Computed values

When Cu_Si in zinc-blende SiC is calculated with DD-RSH-CAM (remark: this method missed its lab check on levels), the ZPL energy for hole capture by the -1 charge state is 1.31 eV, the Franck-Condon shift dFC for capture of a hole by a center of charge -1 is 0.33 eV, the mean phonon energy ħω for hole capture at q = -1 is 72 meV, the lower bound to the Huang-Rhys S factor for hole capture at a centre in charge state -1 is 4.6, the classical barrier for nonradiative hole capture in charge state -1 is 0.73 eV and the peak emission energy Eem for hole capture at charge -1 (if radiative) is 0.98 eV.
When Hf_Al in normal spinel MgAl2O4 is calculated with DD-RSH-CAM (remark: a lower state may be missing; this method missed its lab check on levels), the ZPL energy for hole capture by the 0 charge state is 7.76 eV, the Franck-Condon shift dFC for capture of a hole by a center of charge 0 is 1.38 eV, the mean phonon energy ħω for hole capture at q = 0 is 78 meV, the lower bound to the Huang-Rhys S factor for hole capture at a centre in charge state 0 is 17.7, the classical barrier for nonradiative hole capture in charge state 0 is 7.35 eV and the peak emission energy Eem for hole capture at charge 0 (if radiative) is 6.38 eV.
When Mo_i in zinc-blende BAs is calculated with r²SCAN with HSE06 band edges (remark: a lower state may be missing), the ZPL (e⁻ capture at q = +1) is 1.26 eV, the relaxation energy for electron capture in charge state +1 is 0.11 eV, the mean phonon energy Eph for capture of an electron by the +1 charge state is 46 meV, the lower bound on the electron–phonon coupling strength (Huang–Rhys S) for electron capture at defect charge +1 is 2.4, the classical NMP barrier (e⁻ capture, initial charge state +1) is 2.98 eV and the 300 K emission peak width (FWHM) for capture of a CBM electron by the +1 charge state is 0.20 eV.
We ran hybrid DFT (HSE06) on W_Al in zinc-blende AlP in F-43m, #216 and found that its ZPL energy for hole capture by the 0 charge state is 1.64 eV, its Franck-Condon shift dFC for capture of a hole by a center of charge 0 is 0.23 eV, its mean phonon energy ħω for hole capture at q = 0 is 43 meV, its lower bound to the Huang-Rhys S factor for hole capture at a centre in charge state 0 is 5.3, its classical barrier for nonradiative hole capture in charge state 0 is 2.20 eV and its peak emission energy Eem for hole capture at charge 0 (if radiative) is 1.41 eV.
When Si_i in GaAl7N8 in Cm, #8 (alloy with an ordered atomic arrangement) is calculated with r²SCAN with HSE06 band edges (remark: a lower state may be missing; an unsure finite-size correction), the ZPL energy for hole capture by the +3 charge state is 2.71 eV and the Franck-Condon shift dFC for capture of a hole by a center of charge +3 is 2.13 eV.
When Si on As's site in α-As2Te3 in C2/m (on the 4i site with 6 Te neighbours at a mean 2.87 Å) is calculated with r²SCAN+rVV10 with HSE06 band edges (remark: a charge may not be stable; this method missed its lab check on levels), the ZPL energy for hole capture by the -1 charge state is 0.49 eV, the Franck-Condon shift dFC for capture of a hole by a center of charge -1 is 0.10 eV and the emission FWHM at 300 K for hole capture in charge state -1 is 0.17 eV.
We ran r²SCAN with HSE06 band edges on Mn on Zr's site in ZrO2 in P42/nmc (remark: this method missed its lab check on levels) and found that its ZPL energy for hole capture by the -2 charge state is 2.96 eV, its Franck-Condon shift dFC for capture of a hole by a center of charge -2 is 1.27 eV, its mean phonon energy ħω for hole capture at q = -2 is 44 meV, its lower bound to the Huang-Rhys S factor for hole capture at a centre in charge state -2 is 28.7, its classical barrier for nonradiative hole capture in charge state -2 is 0.57 eV and its emission FWHM at 300 K for hole capture in charge state -2 is 0.67 eV.
When Ir_Ga in ZnInGaO4 in R3m, #160 is calculated with r²SCAN with HSE06 band edges, the ZPL (e⁻ capture at q = +2) is 1.95 eV, the relaxation energy for electron capture in charge state +2 is 0.61 eV, the mean phonon energy Eph for capture of an electron by the +2 charge state is 67 meV, the lower bound on the electron–phonon coupling strength (Huang–Rhys S) for electron capture at defect charge +2 is 9.1, the classical NMP barrier (e⁻ capture, initial charge state +2) is 0.73 eV and the 300 K emission peak width (FWHM) for capture of a CBM electron by the +2 charge state is 0.52 eV.